Simulation summary

Crystal; Symmetry; Case; Functional; Vertical relaxation of surface iridium (negative towards the centre of the slab) [Å]
orthorhombic Sc3IrAg2; Cmmm; (100) facet, Sc3IrAg2-terminated, with Sc3IrAg2 beneath; DFT (r2SCAN); -0.31